Simulation summary

At the r2SCAN+rVV10 level, Cu2MgSiTe3S (Cm) (at 300 K) shows a median mean free path of heat-carrying phonons of 110 nm, a median phonon group velocity (heat-carrying modes) of 2.0 km s⁻¹ and a median heat-carrier lifetime of 48 ps.
At the r2SCAN + spin-orbit coupling level, holes in the valence band of As2BaIn2 (P2/m, monoclinic) (remark: The undoped crystal's own electrons and holes change the coefficient by 10 μV/K or more up to 10¹⁸ per cm³ at 600 K and up to 10¹⁹ at 900 K, and the second set's often at heavier doping and lower temperature too. Those values hang on the gap, and on giving electrons and holes the same relaxation time. r2SCAN usually makes a gap too narrow. HSE06 gives these bands a gap of 0.67 eV) shows a Seebeck coefficient (1e+18 cm⁻³ doping, 300 K) of 390 μV K⁻¹, a Seebeck coefficient (1e+19 cm⁻³ doping, 300 K) of 208 μV K⁻¹, a Seebeck coefficient (1e+20 cm⁻³ doping, 300 K) of 74 μV K⁻¹ and a Seebeck coefficient (1e+21 cm⁻³ doping, 300 K) of 26 μV K⁻¹.